First-principles data

Measurements on HgI2 (tetragonal, P42/nmc) find a band gap of 2.15 eV. Within HSE06+D3, orange HgI2 (I41/amd, No. 141) is found to have a theoretical smallest direct gap of 2.243 eV. Within HSE06+D3, a sheet of Bi2Sb4STe8 (Cm, No. 8) (1 ML) is found to have a theoretical smallest direct gap of 1.334 eV. Within HSEsol, CoAsS (010) (Pca21, No. 29) (5.5 Å thick film) is found to have a theoretical smallest direct gap of 1.233 eV. AlBAs2 (100) (P-4m2, No. 115) (12.8 Å thick film) was studied in hybrid DFT (HSE06), where its theoretical smallest direct gap equals 1.071 eV. The (001) surface of Ca2NbN3 (C2/c) (5.3 Å film) was studied in DFT-PBEsol, where its theoretical smallest direct gap equals 1.875 eV. Within r2SCAN+rVV10, KGeTe3 (P-1, No. 2) is found to have a theoretical smallest direct gap of 0.976 eV. Cd3Zn2S2Te3 (11-20) (R3m, No. 160) (6.4 Å thick film) was studied in hybrid DFT (HSE06), where its theoretical smallest direct gap equals 2.471 eV. Experimentally, bulk SrTa2O6 (orthorhombic, Pnma) has a band gap of 4.4 eV. The (010) surface of SrTa2O6 (C2/m) (3.9 Å film) was studied in hybrid DFT (HSE06), where its theoretical smallest direct gap equals 4.989 eV. When bulk RbSb (P212121) is measured, the band gap is 0.88 eV. Within hybrid DFT (HSE06), RbSb (001) (P212121, No. 19) (12.7 Å thick film) is found to have a theoretical smallest direct gap of 1.328 eV. Within DFT-PBEsol, the (100) surface of BeHg3Te4 (I-42m) (9.4 Å film) is found to have a theoretical smallest direct gap of 0.705 eV. Sc5GaN6 (C2/m, No. 12) was studied in vdW-DF3-opt2, where its theoretical smallest direct gap equals 1.334 eV. BaCu2HfSe4 (I222) was studied in DFT (r2SCAN), where its theoretical smallest direct gap equals 1.663 eV. Pb4GeTe5 (11-20) (R-3m, No. 166) (4.5 Å thick film) was studied in hybrid DFT (HSE06), where its theoretical smallest direct gap equals 1.510 eV. In the lab, bulk Sc2Se3 (Fddd) shows a band gap of 2.13 eV. A sheet of Sc2Se3 (R-3m, No. 166) (2-layer stack) was studied in rVV10, where its theoretical smallest direct gap equals 1.836 eV. A sheet of Pd3V2S8 (P-3m1, No. 164) (3-layer stack) was studied in HSE06+D3, where its theoretical smallest direct gap equals 2.396 eV. Ga2AlP2Sb (Imm2, No. 44) was studied in DFT (r2SCAN), where its theoretical smallest direct gap equals 1.184 eV. wurtsalt ZnZrN2 (11-20) (6.5 Å thick film) was studied in hybrid DFT (HSE06), where its theoretical smallest direct gap equals 3.258 eV. Within DFT-PBEsol, Pb5Se2Te3 (Immm, No. 71) is found to have a theoretical smallest direct gap of 0.370 eV. Within HSE06+D3, a sheet of WMo3Se4Te4 (Cm, No. 8) (3-layer stack) is found to have a theoretical smallest direct gap of 0.622 eV. Within HISS, a sheet of SrBiSe2F (P4/nmm, No. 129) (2-layer stack) is found to have a theoretical smallest direct gap of 0.908 eV and a hole effective mass (harmonic mean over directions) of 0.088 m₀. Within DFT (r2SCAN), Pb5SnS6 (P2/m, No. 10) is found to have a theoretical smallest direct gap of 0.311 eV. Within hybrid DFT (HSE06), Zn4SSe3 (010) (Cm, No. 8) (5.9 Å thick film) is found to have a theoretical smallest direct gap of 3.063 eV. The (101) surface of KTlSe2 (I4/mcm) (13.2 Å film) was studied in HSE12s+SOC, where its theoretical smallest direct gap equals 2.072 eV. Within GW (G₀W₀@r2SCAN), Li3As (P63/mmc, No. 194) is found to have a theoretical smallest direct gap of 2.852 eV. BaBePH (11-20) (P3m1, No. 156) (13.9 Å thick film) was studied in HISS, where its theoretical smallest direct gap equals 2.742 eV. Within HSE12s, Al5P2Sb3 (100) (I-4m2, No. 119) (8.3 Å thick film) is found to have a theoretical smallest direct gap of 1.422 eV. CaGeO3 perovskite (001) (Pnma, No. 62) (5.3 Å thick film) was studied in hybrid DFT (HSE06), where its theoretical smallest direct gap equals 4.064 eV. Within HSE12, wurtzite-derived Mg2SbN3 (Cmc21) is found to have a theoretical smallest direct gap of 3.157 eV. SrCaHgP2 (100) (Cmc21, No. 36) (8.5 Å thick film) was studied in DFT-PBEsol, where its theoretical smallest direct gap equals 0.761 eV. Within HSEsol, BiInO3 (Pna21, No. 33) is found to have a theoretical smallest direct gap of 4.286 eV. Within DFT-PBEsol, LuBiO4 (001) (P2/c, No. 13) (10.8 Å thick film) is found to have a theoretical smallest direct gap of 0.906 eV. Within HSE06@PBE, Zn2CdO3 (110) (Cmc21, No. 36) (10.1 Å thick film) is found to have a theoretical smallest direct gap of 2.278 eV.